Computed values

Task: estimate the rev-vdW-DF2 result for PF2O_ads on rhodium (111).
Answer: shortest O-Rh distance (adsorbate O, surface Rh) 2.13 Å, shortest P-Rh distance (adsorbate P, surface Rh) 2.20 Å, intra-adsorbate O–P bond length 1.54 Å and intra-adsorbate P–F bond length 1.58 Å